formula; space group; case; functional; remark; result
Cs3Al2Sb3; P2_1/m, No. 11; -; r2SCAN+rVV10 with HSE06 band edges; -; n type limit below conduction band -0.32 eV
Li4Ca(BO3)2; Pnnm, No. 58; Si on the B site; hybrid DFT (HSE06); -; "transition level above valence band (+1/0) 3.57 eV; transition level below conduction band (+1/0) 3.11 eV; transition level above valence band (0/-1) 4.25 eV; transition level below conduction band (0/-1) 2.43 eV"
ferroelectric orthorhombic ZrO2; -; H on the O site, 4a position with (x, y, z) = (0.13, 0.43, 0.36); hybrid DFT (HSE06); further charges may be stable; "transition level above valence band (+1/-1) 4.91 eV; transition level below conduction band (+1/-1) 0.60 eV"
bixbyite In2O3; Ia-3, No. 206; N on the O site neighboring Mg on the In site; PBE0; the host may rearrange around Mg_In–N_O(+4); transition level above valence band (+4/+2) 1.38 eV
(001) AgZn2AlTe4 surface; I-42m, No. 121; terminated by half a plane of Zn, with 2 Te beneath; r2SCAN+rVV10; -; calculated gap at face 1.62 eV
(110) Ag2CdGeTeSe3 surface; Cm, No. 8; terminated by half a plane of Se, with Ag and Se beneath, from the bulk band edges; r2SCAN+rVV10; -; electron affinity 5.57 eV
(010) B33 TiNi surface; -; Ti-terminated, with Ni beneath; DFT (r2SCAN); -; surface energy 1.87 J/m²
Al4SbAs3; P-43m; Mn on Al's site; hybrid DFT (HSE06); -; "transition level above valence band (0/-1) 0.44 eV; transition level below conduction band (0/-1) 0.92 eV"
Fe4Ga; I4/m; (121) surface, ending in Fe4Ga over Fe4Ga; DFT (r2SCAN); -; work function 4.76 eV
Hg3Se2Cl2; I2_13, No. 199; missing Cl atom; DD-RSH-CAM; -; "transition level above valence band (+1/-1) 2.78 eV; transition level below conduction band (+1/-1) 0.76 eV"
Ga1.25Al0.75Se3; Cc, No. 9; substitutionally disordered alloy; DFT (r2SCAN); -; "mixing energy 1.5 meV/atom; interaction parameter 0.016 eV per shared site; density 4.54 g/cm³; volume above Vegard's law -0.2 %"
chalcopyrite Ga2AsP; I-42d; As vacancy, in the growth that favours it most; r2SCAN with HSE06 band edges; further charges may be stable; formation energy with Fermi level in mid gap 2.76 eV